Simulation summary

## monoclinic Al6NbTa [C2/m, no. 12]
r2SCAN results
remark: doubtful
resistivity at 300 K: 24.5 μΩ cm

## tetragonal AgLi3Pd2Y6 [I4mm, no. 107]
MACE-MPA-0 (machine-learned potential) results
volume: 23.9 Å³ per atom

## monoclinic Ag2Ru4TaW [C2/m, no. 12]
r2SCAN results
volume: 14.9 Å³ per atom

## cubic Ba2O6PSb [Fm-3m, no. 225]
PBEsol results
remark: doubtful
hole mass (harmonic mean over directions): 0.964 m_e